First-principles data

Compound; System; Theory; Remark; Result
Si(100)-(2×1), with one H on each dimer atom; etch step (*Si)2(*SiH)SiH + HBr(g) → (*Si)2SiHBr + *SiH2 (HBr breaking the Si-Si dimer bond), 1.18 nm² cell; transition-state theory on RPBE//r²SCAN+rVV10; r2SCAN+rVV10 missed its lab check on barriers; "log10 of the rate of crossing the barrier in s⁻¹ (from the gas at 1 Torr, per free site, 25 °C) -21.2; log10 of the rate of crossing the barrier in s⁻¹ (from the gas at 1 Torr, per free site, 250 °C) -10.8; log10 of the rate of crossing the barrier in s⁻¹ (from the gas at 1 Torr, per free site, 600 °C) -5.1"
amorphous SiO2 with 4.1 OH per nm²; "reaction O-SiHMe2* + H2O → O-SiMe2(OH)* + H2 (co-reactant's ligand exchange; following O-H* + SiH2Me2 → O-SiHMe2* + H2; the grafted Si is bonded to one O of the surface), 1.45 nm² cell"; transition-state theory on ωB97M-V//r²SCAN+rVV10 with a CCSD(T) cluster correction; "r2SCAN+rVV10 missed its lab check on barriers; one patch of a glass that a learned potential made"; "log10 of the rate of crossing the barrier in s⁻¹ (from the gas at 1 Torr, per free site, 100 °C) -13.0; log10 of the rate of crossing the barrier in s⁻¹ (from the gas at 1 Torr, per free site, 200 °C) -10.2; log10 of the rate of crossing the barrier in s⁻¹ (from the gas at 1 Torr, per free site, 300 °C) -8.3; log10 of the rate of crossing the barrier in s⁻¹ (from the gas at 1 Torr, per free site, 400 °C) -7.0; log10 of the rate constant of crossing the barrier in s⁻¹ (from the adsorbed state, 100 °C) -8.6; log10 of the rate constant of crossing the barrier in s⁻¹ (from the adsorbed state, 200 °C) -4.6"
bare silicon (001) wafer surface, 2×1 reconstructed; "reaction Si3H8(g) → SiH(SiH3)2* + H* (dissociative adsorption; SiH(SiH3)2 goes to the Ge atom and H to the Si atom) at the two atoms of one dimer (bare Si and bare Ge), slab model with a 2.36 nm² lateral cell"; transition-state theory on HSE06-D3(BJ)//r²SCAN+rVV10; r2SCAN+rVV10 missed its lab check on barriers; "log10 of the rate of crossing the barrier in s⁻¹ (from the gas at 1 Torr, per free site, 600 °C) 3.8; log10 of the rate of crossing the barrier in s⁻¹ (from the gas at 1 Torr, per free site, 800 °C) 3.1; log10 of the rate of crossing the barrier in s⁻¹ (from the gas at 1 Torr, per free site, 1000 °C) 2.7; log10 of the rate constant of crossing the barrier in s⁻¹ (from the adsorbed state, 400 °C) 9.1; log10 of the rate constant of crossing the barrier in s⁻¹ (from the adsorbed state, 600 °C) 9.7; log10 of the rate constant of crossing the barrier in s⁻¹ (from the adsorbed state, 800 °C) 10.0"